{"formula": "orthorhombic Na₂AuP", "sg": "#63", "case": "temperature: 600, bands: hse06, carriers: electrons, doping: 19", "xc": "phonons at Γ and the response to a field (r²SCAN)", "static dielectric constant ε_s (AMSET input)": 21.7, "effective polar phonon energy [meV]": 23}